Computed values

NiRh5Al6 (space group #71) | DFT (r2SCAN) | formation energy -1.06 eV per atom
Rb2Ga2Sb2Se (space group #12) | r2SCAN+rVV10 | formation energy -0.62 eV per atom
C12H8Cl2CoN4S2 (space group #2) | r2SCAN+rVV10 | mean Bader basin volume (Co) 9.5 Å³ | mean Bader basin volume (C) 10.3 Å³ | mean Bader basin volume (N) 15.0 Å³ | mean Bader basin volume (H) 6.0 Å³ | mean Bader basin volume (S) 27.3 Å³ | mean Bader basin volume (Cl) 30.6 Å³
Mg8Ir4B (space group #227), 193Ir Mössbauer spectrum | DFT (r2SCAN) | isomer shift against Ir metal (Ir) 1.04 mm/s
Rb2NaCdF6 (space group #225) | DFT (r2SCAN) | plasma frequency 0.72 eV | rms Fermi velocity 0.67 ×10⁵ m/s | resistivity times mean free path 77.5 ×10⁻¹⁶ Ω m² | spin polarisation of current -100 %
C12H4Cl8CrN2 (space group C2/c) | r2SCAN+rVV10 | mean Bader basin volume (Cr) 8.8 Å³ | mean Bader basin volume (C) 9.6 Å³ | mean Bader basin volume (N) 15.3 Å³ | mean Bader basin volume (H) 6.1 Å³ | mean Bader basin volume (Cl) 30.0 Å³
YPt4Ag (space group #216) | DFT (r2SCAN) | interband ε2 (3 eV) 12 | interband ε2 (5 eV) 7.8
beta-FeB (space group Pnma) | DFT (r2SCAN) | elastic constant (C44) 190 GPa | elastic constant (C55) 155 GPa | elastic constant (C66) 194 GPa
CaSn2F11 (space group Ibam) | r2SCAN shifted to the HSE06 gap | refractive index at 589 nm (along a) 1.38 | refractive index at 589 nm (along b) 1.45 | refractive index at 589 nm (along c) 1.39
RbOsOBr4 (space group C2/m) | r2SCAN+rVV10 | nearest neighbours (Os–O) 1.88 Å | nearest neighbours (Os–Br) 2.48 Å | nearest neighbours (Rb–Br) 3.36 Å
LiCe2I6 (space group #2) | r2SCAN+rVV10 | magnetisation 0.096 T
CePrSbO2 (space group #107) | DFT (r2SCAN) | sizes of spin moments without the 4f moments of Pr (with spin-orbit coupling, Ce) 0.58 μB | net spin moment without the 4f moments of Pr (with spin-orbit coupling) 0.06 μB per formula unit
BaCF (space group #12) | DFT (r2SCAN) | volume 21.5 Å³ per atom
Sc3Zn2Al (space group #65) | DFT (r2SCAN) | mean Bader charge (Sc) 1.39 e | mean Bader charge (Zn) -1.41 e | mean Bader charge (Al) -1.36 e
ScMgCo (space group #63) | DFT (r2SCAN) | volume 18.9 Å³ per atom
Sc2ZrNi4Ge2Si2 (space group #71) | DFT (r2SCAN) | mean Bader charge (Sc) 1.57 e | mean Bader charge (Zr) 1.59 e | mean Bader charge (Ni) -0.47 e | mean Bader charge (Ge) -0.46 e | mean Bader charge (Si) -0.96 e
Y3NbAl8 (space group #160) | DFT (r2SCAN) | states at the Fermi level per eV per atom of its element (Y 4d) 0.65 | states at the Fermi level per eV per atom of its element (Nb 4d) 1.24 | states at the Fermi level per eV per atom of its element (Al 3p) 0.12
BaSrAuIn (space group Amm2) | DFT (r2SCAN) | colour CIELAB (L*) 75 | colour CIELAB (a*) 2 | colour CIELAB (b*) 12 | colour CIELAB (C*) 12
CsRb2TeF (space group P4/mmm) | r2SCAN+rVV10 | mean Bader basin volume (Cs) 36.3 Å³ | mean Bader basin volume (Rb) 28.8 Å³ | mean Bader basin volume (Te) 64.2 Å³ | mean Bader basin volume (F) 16.2 Å³
CsCu2F4 (space group #88) | DFT (r2SCAN) | volume 17.1 Å³ per atom
Ag3Au8In2 (space group Cmmm) | DFT (r2SCAN) | mean Bader basin volume (Ag) 17.4 Å³ | mean Bader basin volume (Au) 21.5 Å³ | mean Bader basin volume (In) 18.3 Å³
Tl2Rh2SnS6 (space group #162) | r2SCAN shifted to the HSE06 gap | refractive index at long wavelengths 3.08 | electronic permittivity 9.47 | refractive index at 589 nm 3.82 | birefringence at long wavelengths 0.132 | birefringence at 589 nm 0.043 | onset of direct absorption at 1 per μm 1.99 eV
Ag6Cl5F (space group #12) | r2SCAN shifted to the HSE06 gap | refractive index at long wavelengths 2.06 | electronic permittivity 4.26 | refractive index at 589 nm 2.13 | birefringence at long wavelengths 0.002 | birefringence at 589 nm 0.002 | onset of direct absorption at 1 per μm 3.87 eV
AgScO2 (space group #194) | DFT (r2SCAN) | formation energy -2.50 eV per atom